DFT results

When the (110) surface of CdZn3Te4 (P-43m) (ending in Te over 2 Zn, from the bulk band edges) is calculated with r2SCAN+rVV10, the electron affinity χ is 3.88 eV.